MnWSb2 (P-3m1), on the lattice of VWSb2
functional: DFT-PBE
remark: doubtful
spin polarization near the Fermi level: 9.11 %

manganese nickel nitride (Pm-3m), [001] axis strained uniaxially by +0.75%
functional: DFT-PBEsol
spin polarization near the Fermi level: 2.94 %
largest atomic spin magnetic moment: 1.917 μB
strain energy Es: 0.254 meV atom⁻¹
tension-positive uniaxial stress: 1.638 GPa

Cu2ZnSnO4 (P-3m1)
functional: DFT-PBEsol
spin polarization near the Fermi level: -43.26 %
largest atomic spin magnetic moment: 0.171 μB

neodymium oxyselenide (P-3m1), -1% biaxial strain parallel to (0001)
functional: DFT-PBE
spin polarization near the Fermi level: 100 %
largest atomic spin magnetic moment: 2.865 μB
average in-plane stress (σxx + σyy)/2 (tensile > 0): -1.803 GPa

FeMnPd6 (Fm-3m), +3% biaxial strain parallel to (001)
functional: DFT-PBEsol
remark: doubtful
spin polarization near the Fermi level: -25.58 %

Co4Fe3Mn (Cm), +0.8% biaxial strain parallel to (001)
functional: DFT-PBEsol
spin polarization near the Fermi level: -30.83 %
largest atomic spin magnetic moment: 2.630 μB
strain energy Es: 1.470 meV atom⁻¹
average in-plane stress (σxx + σyy)/2 (tensile > 0): 2.877 GPa

Co6MoNb (P-6m2), [0001] axis strained uniaxially by -0.75%
functional: DFT-PBE
remark: doubtful
spin polarization near the Fermi level: 0.86 %

O4TaV (Cmmm), [001] axis strained uniaxially by +2.4%
functional: DFT-PBE
spin polarization near the Fermi level: 98.12 %
largest atomic spin magnetic moment: 1.796 μB
strain energy Es: 6.110 meV atom⁻¹
tension-positive uniaxial stress: 6.327 GPa

SrCoNO2 (P4/mmm), +2.4% uniaxial strain along [110], other dimensions held
functional: DFT-PBEsol
remark: doubtful
spin polarization near the Fermi level: -42.25 %
largest atomic spin magnetic moment: 0.426 μB

CrMoS6 (P4/mmm), P = 4 GPa
functional: DFT (LDA)
spin polarization near the Fermi level: 12.69 %
largest atomic spin magnetic moment: 0.380 μB

La3Re2O10 (C2/m)
functional: DFT-PBE
spin polarization near the Fermi level: 8.52 %
largest atomic spin magnetic moment: 0.238 μB

Ag3Co3Fe2 (P4mm), [001] axis strained uniaxially by -0.75%
functional: DFT-PBE
remark: doubtful
spin polarization near the Fermi level: -50.48 %

erbium niobate (I-4m2), +2% biaxial strain parallel to (001)
functional: DFT-PBEsol
spin polarization near the Fermi level: -100 %
largest atomic spin magnetic moment: 2.854 μB
strain energy Es: 9.423 meV atom⁻¹
average in-plane stress (σxx + σyy)/2 (tensile > 0): 5.178 GPa

Ba3O9TaTi2 (P4/mmm), [100] axis strained uniaxially by -1.5%
functional: DFT-PBE
remark: doubtful
spin polarization near the Fermi level: 15.69 %

AgAuCo2In2 (P-6m2)
functional: DFT-PBE
remark: not the ground state
spin polarization near the Fermi level: -61.17 %
largest atomic spin magnetic moment: 1.470 μB

Ag3Fe2Pd3 (P4mm)
functional: DFT-PBE
spin polarization near the Fermi level: -72.03 %
largest atomic spin magnetic moment: 3.211 μB

TiVO4 (Cmmm), +3% biaxial strain in the (001) plane
functional: DFT (LDA)
spin polarization near the Fermi level: 90.61 %
largest atomic spin magnetic moment: 0.886 μB

vanadium dioxide, nanosheet
functional: DFT-r2SCAN
spin polarization near the Fermi level: 100 %

cobalt aluminide (Pm-3m), at the lattice parameters of RuAl
functional: DFT-r2SCAN
remark: doubtful
spin polarization near the Fermi level: 40.46 %
ν_VRH: 0.134

CaO2RuSe (P4/mmm)
functional: DFT-PBEsol
remark: doubtful
spin polarization near the Fermi level: 8.07 %
largest atomic spin magnetic moment: 0.178 μB

Ba2O6RuV (P4/mmm), [100], [001] shear strain component = +3.6%
functional: DFT-PBE
remark: doubtful
spin polarization near the Fermi level: -3.96 %

N2VW (P4/mmm), at the lattice parameters of ZrVN2
functional: DFT-r2SCAN
remark: doubtful
spin polarization near the Fermi level: 9.61 %
largest atomic spin magnetic moment: 2.027 μB

Li2NiCuO4 (Imma)
functional: DFT-PBEsol
remark: doubtful
spin polarization near the Fermi level: 36.70 %

Al2CoNi (P4/mmm), +3% biaxial strain parallel to (001)
functional: DFT (LDA)
remark: doubtful: the smearing may have much effect on the result
spin polarization near the Fermi level: 5.29 %
largest atomic spin magnetic moment: 0.148 μB